Calculated properties

At the r²SCAN on r²SCAN+rVV10 geometries level, a surface Al atom (bonded to F and 3 O, and to Cl of the adsorbate; 3.5 Å below the adsorbate-free surface's top heavy atom) beside intact adsorbed TaCl5 on amorphous Al2O3 with 7.2 F per nm² (coverage 0.90 per nm²) (remark: one small patch, and a learned potential made the glass; the surface is metastable, as it has a lower form; a bond of the surface opens) shows a Bader charge of Al (ground state) of 2.50 e and a Bader charge of Al (with the core hole, counting its charge) of 2.89 e.